DFT results

r²SCAN+rVV10 predicts that zinc orthostannate (R-3, rhombohedral) has a formation energy from the elements of -1.66 eV atom⁻¹.
HSE06 gives Ti3Sn7O20 (Cmmm, orthorhombic) a calculated direct band gap of 3.32 eV and a formation energy with respect to competing phases of 28 meV/atom.